HgInGaTe₄ (space group I4̄, no. 82), silicon-on-indium substitution, on 1 of 5 sublattice sites by SevenNet-0 (machine-learned potential) -> ΔE_sub 0.91 eV
GeSi₁₁ (space group P1, no. 1), arsenic-on-silicon substitution (site 4 of 6), on 1 of 33 sublattice sites by SCAN (remark: doubtful: the k-points may have missed a band edge, or a crossing of bands) -> calculated width of the largest electronic gap close to EF 0.864 eV, calculated gap between the highest occupied and lowest unoccupied levels 0.000 eV
Ba₂TiSnO₆ (space group Fm3̄m, no. 225), neutral antisite tin on the titanium sublattice, 40-atom supercell, referenced to the pure elements by MACE-MPA-0+D3(BJ) (machine-learned potential) -> defect formation enthalpy ΔHf 4.57 eV
layered perovskite cesium antimony bromide, tin-on-antimony substitution, on 1 of 4 sublattice sites by SevenNet-l3i5 (machine-learned potential) -> ΔE_sub -0.15 eV